DFT results

r²SCAN+U with the gap of HSE06, with independent particles run on γ-CoV2O6 [P-1, No. 2] finished: optical constant k of the film at 365 nm = 0.44, 365 nm refractive index (RI) of the film = 3.09
r²SCAN+rVV10 run on monoclinic Ag2VO2(PO4) [C2/m, No. 12] finished: net magnetization = 0.00 μB per atom
PBEsol, for the best-conducting or the mean polarisation run on orthorhombic NaBa2O [Cmme, No. 67], wavelength: 555, thickness: 200 finished: first plasmon energy E_p (best-conducting or mean polarisation) = 2.93 eV
r2SCAN run on tetragonal RbLaS4(110) surface [P4/nbm, No. 125] (remark: may be polar) finished: E_surf = 0.83 J/m2